transition-state theory on r²SCAN+rVV10 run on hydrogenated amorphous silicon carbonitride (a-SiCN:H, 39 at.% H, Si36N22C28H54 cell), reaction Si-N + HCl → Si-Cl + H-N of one molecule with one Si-N bond, one representative scissile bond of 1.77 Å making angles of 118° and 122° at N, first shells: 3 N and 1 C around the attacked Si, 3 Si around the leaving N (remark: not checked against measurements; the glass is a bond-switching model; may be several orders of magnitude too high; the highest of 2 saddles; rough, as the saddle's unstable mode wasn't resolved; no tunnelling or back reaction) finished: log₁₀ of the pseudo-first-order rate constant per bond in s⁻¹, in equilibrium with gas at 1 bar and 25 °C = -2.3
transition-state theory on r²SCAN+rVV10 run on amorphous Zn2SiO4, reaction Si-O + H2O → Si-OH + H-O of one molecule with one Si-O bond, at one 1.62 Å bond picked as typical, with the attacked Si bonded to 4 O, and the leaving O to 1 Si and 2 Zn at angles of 120° and 141° to the bond (remark: not checked against measurements; a learned potential made the glass; other bonds change too; may be several orders of magnitude too high; the search is unsure in glasses with a metal; the highest of 2 saddles; rough, as the saddle's unstable mode wasn't resolved; the attacked bond doesn't fully break; no tunnelling or back reaction) finished: log₁₀ of the pseudo-first-order rate constant per bond in s⁻¹, in equilibrium with gas at 1 bar and 25 °C = -7.0
transition-state theory on r²SCAN+rVV10 run on amorphous phase of HfAl2O5, reaction Al-O + NH3 → Al-NH2 + H-O of one molecule with one Al-O bond, a single typical 1.85 Å bond between the attacked Al (bound to 5 O) and the leaving O (bound to 3 Al, angles to the bond 100° and 131°) (remark: not checked against measurements; a learned potential made the glass; other bonds change too; may be several orders of magnitude too high; the search is unsure in glasses with a metal; rough, as the saddle's unstable mode wasn't resolved; no tunnelling or back reaction) finished: log₁₀ of the pseudo-first-order rate constant per bond in s⁻¹, in equilibrium with gas at 1 bar and 25 °C = -40.6
transition-state theory on r²SCAN+rVV10 run on amorphous phase of GeS2, reaction Ge-S + HF → Ge-F + H-S of one molecule with one Ge-S bond, for cleavage of one 2.25 Å bond selected for a low transition-state energy, where the attacked Ge has 4 S neighbors and the departing S has 2 Ge neighbors, with an Ge–S–Ge angle of 104° (remark: not checked against measurements; a learned potential made the glass; other bonds change too; may be several orders of magnitude too high; the highest of 2 saddles; rough, as the saddle's unstable mode wasn't resolved; includes a lasting rearrangement of the glass; a higher saddle may lie on the way; no tunnelling or back reaction) finished: log₁₀ of the pseudo-first-order rate constant per bond in s⁻¹, in equilibrium with gas at 1 bar and 25 °C = 5.6
transition-state theory on r²SCAN+rVV10 run on amorphous SiOCN with 11 at.% H (Si40O40N18C10H14 model), reaction Si-N + H2O → Si-OH + H-N of one molecule with one Si-N bond, a single 1.76 Å bond taken as typical, Si under attack has 2 Si–O and 2 Si–N bonds, leaving N bridges 3 Si with angles of 119° and 124° to the attacked bond (remark: not checked against measurements; the glass is a bond-switching model; includes a lasting rearrangement of the glass; no tunnelling or back reaction) finished: log₁₀ of the pseudo-first-order rate constant per bond in s⁻¹, in equilibrium with gas at 1 bar and 400 °C = -5.7, log₁₀ of the pseudo-first-order rate constant per bond in s⁻¹, in equilibrium with gas at 1 bar and 900 °C = -1.2
transition-state theory on r²SCAN+rVV10 run on Si32P4O74 model of phosphosilicate glass with one phosphorus atom per eight silicon atoms, reaction Si-O + HCl → Si-Cl + H-O of one molecule with one Si-O bond, single site chosen for a low-energy product: bond length 1.63 Å, Si under attack with 4 O neighbors, departing O with 2 Si neighbors and a bond angle of 137° (remark: not checked against measurements; the glass is a bond-switching model; rough, as the saddle's unstable mode wasn't resolved; no tunnelling or back reaction) finished: log₁₀ of the pseudo-first-order rate constant per bond in s⁻¹, in equilibrium with gas at 1 bar and 400 °C = -12.1, log₁₀ of the pseudo-first-order rate constant per bond in s⁻¹, in equilibrium with gas at 1 bar and 900 °C = -4.7
transition-state theory on r²SCAN+rVV10 run on amorphous hydrogenated silicon with 10 at.% hydrogen content (simulated as H12Si108), reaction Si-Si + H2 → Si-H + H-Si of one molecule with one Si-Si bond, at one representative 2.33 Å bond, attacked Si coordinated to 4 Si, leaving Si coordinated to 4 Si at 89°, 111° and 134° to that bond (remark: not checked against measurements; a learned potential made the glass; other bonds change too; some cells of the glass have a lower form; no tunnelling or back reaction) finished: log₁₀ of the pseudo-first-order rate constant per bond in s⁻¹, in equilibrium with gas at 1 bar and 400 °C = -6.1, log₁₀ of the pseudo-first-order rate constant per bond in s⁻¹, in equilibrium with gas at 1 bar and 900 °C = -0.5
transition-state theory on r²SCAN+rVV10 run on amorphous InGaZnO4, reaction In-O + H2O → In-OH + H-O of one molecule with one In-O bond, at one 2.09 Å bond picked as typical, with the attacked In bonded to 5 O, and the leaving O to 1 Ga, 1 Zn and 1 In at angles of 102° and 137° to the bond (remark: not checked against measurements; a learned potential made the glass; other bonds change too; the search is unsure in glasses with a metal; rough, as the saddle's unstable mode wasn't resolved; the attacked bond doesn't fully break; no tunnelling or back reaction) finished: log₁₀ of the pseudo-first-order rate constant per bond in s⁻¹, in equilibrium with gas at 1 bar and 400 °C = -4.5, log₁₀ of the pseudo-first-order rate constant per bond in s⁻¹, in equilibrium with gas at 1 bar and 900 °C = -0.7
transition-state theory on r²SCAN+rVV10 run on amorphous phase of SrTiO3, reaction Ti-O + H2O → Ti-OH + H-O of one molecule with one Ti-O bond, local environment of one typical 1.87 Å bond: 4 O around the attacked Ti, 2 Ti and 2 Sr around the departing O, with angles of 89°, 91° and 136° to the bond at the latter (remark: not checked against measurements; a learned potential made the glass; other bonds change too; the search is unsure in glasses with a metal; rough, as the saddle's unstable mode wasn't resolved; leaves out any barrier to the bond's final parting; a higher saddle may lie on the way; no tunnelling or back reaction) finished: log₁₀ of the pseudo-first-order rate constant per bond in s⁻¹, in equilibrium with gas at 1 bar and 400 °C = 1.4, log₁₀ of the pseudo-first-order rate constant per bond in s⁻¹, in equilibrium with gas at 1 bar and 900 °C = 2.7
transition-state theory on r²SCAN+rVV10 run on hydrogenated amorphous silicon carbonitride (a-SiCN:H, 21 at.% H, Si46N32C26H28 cell), reaction Si-C + NH3 → Si-NH2 + H-C of one molecule with one Si-C bond, for one representative 1.9 Å Si–C bond, attacked Si coordinated by 2 N and 2 C, leaving C by 2 H and 2 Si, at 107°, 110° and 112° to the breaking bond (remark: not checked against measurements; the glass is a bond-switching model; other bonds change too; this glass's gap and easiest reactions may be those of defects; the highest of 2 saddles; a higher saddle may lie on the way; no tunnelling or back reaction) finished: log₁₀ of the pseudo-first-order rate constant per bond in s⁻¹, in equilibrium with gas at 1 bar and 400 °C = -15.2, log₁₀ of the pseudo-first-order rate constant per bond in s⁻¹, in equilibrium with gas at 1 bar and 900 °C = -6.8
transition-state theory on r²SCAN+rVV10 run on amorphous phase of HfSiO4, reaction Si-O + H2O → Si-OH + H-O of one molecule with one Si-O bond, one scissile bond (1.65 Å, chosen for a low TS), attacked Si center bound to 4 O, leaving-group O to 1 Si and 2 Hf at 102° and 127° to the scissile bond (remark: not checked against measurements; a learned potential made the glass; other bonds change too; may be several orders of magnitude too high; the search is unsure in glasses with a metal; the highest of 2 saddles; rough, as the saddle's unstable mode wasn't resolved; the attacked bond doesn't fully break; a higher saddle may lie on the way; no tunnelling or back reaction) finished: log₁₀ of the pseudo-first-order rate constant per bond in s⁻¹, in equilibrium with gas at 1 bar and 25 °C = 7.0
transition-state theory on r²SCAN+rVV10 run on amorphous HfO2, reaction Hf-O + NH3 → Hf-NH2 + H-O of one molecule with one Hf-O bond, at one 2.2 Å bond picked as typical, with the attacked Hf bonded to 6 O, and the leaving O to 4 Hf at angles of 99°, 102° and 105° to the bond (remark: not checked against measurements; a learned potential made the glass; other bonds change too; the search is unsure in glasses with a metal; the attacked bond doesn't fully break; no tunnelling or back reaction) finished: log₁₀ of the pseudo-first-order rate constant per bond in s⁻¹, in equilibrium with gas at 1 bar and 400 °C = -14.2, log₁₀ of the pseudo-first-order rate constant per bond in s⁻¹, in equilibrium with gas at 1 bar and 900 °C = -6.0
transition-state theory on r²SCAN+rVV10 run on amorphous phase of Y2Si2O7, reaction Y-O + H2O → Y-OH + H-O of one molecule with one Y-O bond, one representative scissile bond (2.31 Å), attacked Y centre bound to 7 O, leaving-group O bound to 1 Si and 2 Y at 87° and 127° to the scissile bond (remark: not checked against measurements; a learned potential made the glass; other bonds change too; the search is unsure in glasses with a metal; the highest of 2 saddles; the H passes by way of another atom; rough, as the saddle's unstable mode wasn't resolved; the attacked bond doesn't fully break; no tunnelling or back reaction) finished: log₁₀ of the pseudo-first-order rate constant per bond in s⁻¹, in equilibrium with gas at 1 bar and 400 °C = -0.1, log₁₀ of the pseudo-first-order rate constant per bond in s⁻¹, in equilibrium with gas at 1 bar and 900 °C = 1.9
transition-state theory on r²SCAN+rVV10 run on BPSG (Si28B6P4O75 model, Si:B:P = 14:3:2), reaction P=O + NH3 → P(NH2)-OH of one molecule with one P=O bond, at one typical double bond, 1.45 Å long, between O bonded to 1 P in all and the attacked P, whose O ligands lie at 1.45, 1.56, 1.56 and 1.58 Å (remark: not checked against measurements; the glass is a bond-switching model; other bonds change too; no tunnelling or back reaction) finished: log₁₀ of the pseudo-first-order rate constant per bond in s⁻¹, in equilibrium with gas at 1 bar and 400 °C = -6.1, log₁₀ of the pseudo-first-order rate constant per bond in s⁻¹, in equilibrium with gas at 1 bar and 900 °C = -1.3
transition-state theory on r²SCAN+rVV10 run on amorphous phase of AlN, reaction Al-N + NH3 → Al-NH2 + H-N of one molecule with one Al-N bond, attack at the Al of one AlN4 unit, on a typical 1.84 Å bond whose leaving N is shared by 4 Al at 85°, 126° and 129° to it (remark: not checked against measurements; a learned potential made the glass; other bonds change too; may be several orders of magnitude too high; the search is unsure in glasses with a metal; the attacked bond doesn't fully break; includes a lasting rearrangement of the glass; no tunnelling or back reaction) finished: log₁₀ of the pseudo-first-order rate constant per bond in s⁻¹, in equilibrium with gas at 1 bar and 25 °C = -45.7
transition-state theory on r²SCAN+rVV10 run on amorphous phase of Na2Si2O5, reaction Si-O + H2O → Si-OH + H-O of one molecule with one Si-O bond, local environment of one typical 1.56 Å bond: 4 O around the attacked Si, 1 Si and 3 Na around the departing O, with angles of 112°, 113° and 144° to the bond at the latter (remark: not checked against measurements; a learned potential made the glass; other bonds change too; may be several orders of magnitude too high; the search is unsure in glasses with a metal; the attacked bond doesn't fully break; includes a lasting rearrangement of the glass; no tunnelling or back reaction) finished: log₁₀ of the pseudo-first-order rate constant per bond in s⁻¹, in equilibrium with gas at 1 bar and 25 °C = -12.3